First-principles data

RuAl (Pm-3m, cubic), vacancy-mediated Mn diffusion, on Ru's site, paired with a vacancy of Ru by RPBE on r2SCAN geometries (remark: not checked against measurements; an upper bound; activation energies built on it missed their lab check) => E<sub>m</sub> (3D) 2.10 eV, energy of the highest solute–vacancy exchange transition state above the lowest-energy solute–vacancy pair 2.01 eV